Calculated properties

According to r²SCAN + T-matrix and Boltzmann transport, interstitial As in β-Ga2O3 [C2/m] (charge +5, no free-carrier scattering, 1e20 defects/cm³, averaged over directions) (remark: this method missed its lab check on dopants that give free carriers; the defect's scattering is probably a little low) has a lattice thermal conductivity at 200 K of 16.5 W/(m K), a lattice thermal conductivity at 400 K of 9.18 W/(m K) and a lattice thermal conductivity at 600 K of 6.60 W/(m K).

According to r²SCAN + T-matrix and Boltzmann transport, Nb on the In site ($\mathrm{Nb_{In}}$) in cubic InAs [F$\bar{4}$3m] (charge +1, 1 unpaired electron, no free-carrier scattering, 1e20 defects/cm³) (remark: this method missed its lab check on dopants that give free carriers; the defect's scattering is probably a little low; leaves out scattering by the defect's spin or reorientation; the host's gap nearly or wholly closes in this functional; sensitive to a small gap between the defect's levels) has a lattice thermal conductivity at 200 K of 21.0 W/(m K), a lattice thermal conductivity at 400 K of 11.5 W/(m K) and a lattice thermal conductivity at 600 K of 7.76 W/(m K).